r²SCAN with semicore states gives an O atom (bonded to 3 In and 1 Zn at 2.03 to 2.19 Å) in a-InGaZnO₄ (cooling rate 270 K/ps) (melt-quench model no. 7, without defects) (remark: such values missed their lab check; a learned potential made the glass) a NQCC C_Q for ¹⁷O of -1.69 MHz.